DFT results

Compound  Symmetry  Case  Method  Remark  Result
VSnMgO3F3  P21  temperature: 300  Boltzmann equation in the hybrid HSE06  -  mean relative phonon linewidth at 300 K (HSE06) 1.4 %; off-diagonal fraction κOD/κL at 300 K from phonon Boltzmann transport at the HSE06 level 5.75 %
UBiCsO6  Imma  temperature: 900, bands: hse06, carriers: electrons, doping: 19  r2SCAN's bands fitted to HSE06's (with spin-orbit coupling)  -  HSE06+SOC band gap of the bands used 2.20 eV
Ni12O13  R-3  -  DFT (r2SCAN)  -  highest magnetic moment on any atom 1.54 μ_B; μ0M 0.00 T; abs(P(EF)) 0.00 %; E(lowest non-FM order) − E(FM) -93 meV per magnetic atom
PtZrGe  F-43m  temperature: 300  DFT (r2SCAN)  -  lattice thermal conductivity along [001] at 300 K obtained by solving the BTE with r2SCAN force constants 14.34 W m-1 K-1; lattice thermal conductivity enhancement on isotopic purification at 300 K (r2SCAN) 5.0 %
wurtzite iron mononitride  P63mc  (0001) surface plane, spin-unpolarized  DFT (PBEsol)  -  surface energy per unit area 1.4 J/m2
Al3Tl4Si3O12F  P-43n  -  DFT (r2SCAN)  -  magnetic moment 0.0 μB per atom
SbTe4  P21/m  (101) surface plane  r2SCAN+rVV10  -  surface energy per unit area 0.3 J/m2
Ru2CaH6  Pnma  temperature: 300  DFT (r2SCAN)  -  lattice thermal conductivity along [001] at 300 K obtained by solving the BTE with r2SCAN force constants 5.35 W m-1 K-1
CaZn2N2  P-3m1  -  DFT (r2SCAN)  -  shear modulus 90 GPa; modulus of elasticity 221 GPa
Cu2CaNaSb2  P4mm  -  r2SCAN+rVV10  -  mass per unit volume 5.46 g/cc; atomisation energy per atom 3.37 eV/atom; density of states at the Fermi level 0.269 per eV per atom
Hf4TaMo7  R-3m  -  anisotropic Eliashberg theory in PBEsol, with spin-orbit coupling  -  superconducting transition temperature from anisotropic Eliashberg theory including spin-orbit coupling 0.0 K
ordered Sc0.5Al0.5N  Pna21  -  DFT (r2SCAN)  -  shear modulus 67 GPa; modulus of elasticity 178 GPa
Rh2GaFeO6  R3  -  r2SCAN+U with independent particles and r2SCAN+U's gap, where absorption reaches 1 per μm  by direct transitions alone, 0.04 eV above the indirect gap  threshold energy hν for an absorption coefficient of 1 per micron 1.60 eV
AlReSi  I4mm  -  DD-r2SCANH with spin-orbit coupling  -  calculated band gap Eg 0.5 eV
silver metaniobate  R3c  -  r2SCAN with the gap of HSE06, with independent particles  -  largest principal refractive index at 633 nm 2.48
Sn2Ir3CoCaSb10  P1  -  DFT (r2SCAN)  -  mass per unit volume 8.79 g/cc; energy relative to competing phases 17 meV/atom; atomisation energy per atom 3.94 eV/atom